Crystal & Symmetry & Method & Remark & Enthalpy of formation [eV/atom] & expt. \\
\hline
Rh7Sn & Fm-3m & DFT (PBEsol) & - & -0.1 & - \\
AlCoCu & F$\bar{4}$3m & RPA@PBEsol & doubtful: it includes the strain energy of another functional's geometry & 0.3 & - \\
ordered CsAlSe$_{1.5}$S$_{0.5}$ & Pm & MACE-MPA-0 (machine-learned potential) & - & -1.2 & - \\
Ag$_4$La$_2$Mg$_4$Nd & Immm & MACE-MPA-0 (machine-learned potential) & - & -0.2 & - \\
F$_5$GaMg & P$\bar{1}$ & DFT-LDA & doubtful: it includes the strain energy of another functional's geometry & -3.0 & - \\
PdSi & Pm-3m & PET-OMat-S (machine-learned potential) & - & -0.3 & PdSi (Pnma): formation enthalpy = -57.7 kJ/mol (298 K) \\
InGa4As3Bi2 & R3m & DFT (r2SCAN) & - & -0.2 & - \\
CdSe & Cmcm & DFT (r2SCAN) & doubtful: it includes the strain energy of another functional's geometry & -0.5 & CdSe (wurtzite, P63mc): formation enthalpy = -34.6 kcal/mol, or -0.75 eV/atom (298 K) \\
TaNbW2 & Pmmm & vdW-DF-cx & - & -0.1 & - \\
V3PbC & Cmcm & PET-OMAD-S (machine-learned potential) & - & -0.2 & - \\
Sn4GeSi3 & P3m1 & DFT (PBEsol) & - & 0.2 & - \\
ordered Hg$_{0.5}$Cd$_{0.5}$Se$_{0.25}$Te$_{0.75}$ & P3m1 & LAK & - & -0.3 & - \\
Fe7Au9 & I4/mmm & DFT (PBEsol) & not the ground state & 0.2 & - \\
MgO$_4$Sn$_3$ & I4mm & r²SCAN+D3(BJ) & - & -1.7 & - \\
ordered In$_{0.5}$Al$_{0.5}$Se$_{0.75}$Te$_{0.25}$ & Pm & rev-vdW-DF2 & - & -0.5 & - \\
AsClTe & P3m1 & PBEsol+D3 & - & -0.5 & - \\
Al$_3$PtTi$_2$ & P6$_3$/mmc & GAM & - & -0.6 & - \\
Ag$_2$CoMo & Cmcm & DFT (r2SCAN) & doubtful: it includes the strain energy of another functional's geometry & 0.7 & - \\
ordered In$_{0.6}$Al$_{0.4}$P$_{0.6}$As$_{0.4}$ & R3m & DFT-LDA & doubtful: it includes the strain energy of another functional's geometry & -0.3 & - \\
Na$_6$O$_7$Si$_2$ & C2/m & hybrid DFT (HSE06) & doubtful: it includes the strain energy of another functional's geometry & -2.2 & Na6O7Si2 (phase not stated): formation enthalpy = -3632 kJ/mol (298 K) \\
GeMgSe$_2$ & Cmc2$_1$ & DFT (PBEsol) & - & -0.6 & - \\
Hg2CdSeTe2 & P3m1 & PET-OMat-S (machine-learned potential) & - & -0.3 & - \\
Hf3V2C3N2 & I4/mmm & SevenNet-0 (machine-learned potential) & - & -1.1 & - \\
O$_4$PdRe & P2$_1$/c & DFT (PBEsol) & - & -1.1 & - \\